| crystal | space group | method | remark | energy of mixing from In2GaP3 and In2AlP3 in the Cm structure [meV/atom] |
|---|---|---|---|---|
| In8AlGa3P12 | P1 | r2SCAN | doubtful: it includes the strain energy of another functional's geometry | 0.131 |